{"formula": "(100) HgSr2AsSb surface", "sg": "Cmc21, no. 36", "case": "6.9 Å thick film", "xc": "r²SCAN+D3(BJ)", "electron affinity (EA) [eV]": 2.80}
{"formula": "Zn4AgAu2", "sg": "R-3m, no. 166", "xc": "GAM", "electronic DOS in a window of about ±0.2 eV centered on the Fermi energy [states/eV per atom]": 0.307}